Computed values

| Crystal | Space group | Method | Result |
|---|---|---|---|
| PbV5 | Cmmm | HSE12s | minimum optical phonon frequency ω_min at the Γ point (imaginary modes negative) 129.7 cm^-1 |
| ScRh2Cu | P4/mmm | DFT-PBEsol | incompressibility 182 GPa |